compound, system, functional, remark, IAO-derived net atomic charge q(In) in the ground state [e]
amorphous SiO2 on an amorphous InGaZnO4 substrate (structural model 2), In atom (bonded to 5 O at 2.03 to 2.34 Å; 2.4 Å from the defect's centre; 1.4 Å into the amorphous InGaZnO4 from the interface) at an O vacancy (charge +2; 0.4 Å into the amorphous SiO2 from the interface) in a stack, HSE06 hybrid DFT, one small model of the interface; includes a wider rearrangement of the stack, 1.28